Simulation summary

## amorphous InGaZnO4 (cooled at 270 K/ps), O atom (bonded to 2 Ga and 1 Zn; 3.49 Å from the defect) at an O vacancy (charge 0; the missing O was bonded to 3 In and 1 Ga; nearest metals In at 1.5 Å, In at 2.1 Å, In at 2.4 Å, Ga at 2.8 Å and In at 3.7 Å)
r²SCAN results
remark: not checked against measurements; a learned potential made the glass; with the core hole its sign may differ
initial-state O 1s binding-energy shift (relative to its element's mean in the defect-free film): 0.19 eV
initial-state O 1s binding-energy shift (relative to the same atom without the defect): -0.39 eV